Calculated properties

| Crystal | Space group | System | Theory | Mean NN distance [angstrom] | Extent of the slab's atomic coordinates along the surface normal [angstrom] | Minimum interatomic distance [angstrom] |
|---|---|---|---|---|---|---|
| SrPd2Ge2 | I4/mmm | (100) surface, 4.4 Å film | PBEsol | 2.568 | 2.524 | 2.460 |